Calculated properties

DFT (PBEsol) gives grain boundary diffusion of Cu along the Σ5 (310)[001] symmetric tilt grain boundary in fcc Al (remark: the same calculation in r2SCAN missed its lab check) a migration energy of the substitutional copper–aluminum vacancy complex along [001] of 0.71 eV, a migration energy of the substitutional copper–aluminum vacancy complex along [1$\bar{3}$0] of 0.80 eV, a barrier to copper migration by an interstitial or interstitialcy mechanism along [001] of 0.64 eV and a barrier to copper migration by an interstitial or interstitialcy mechanism along [1$\bar{3}$0] of 1.26 eV.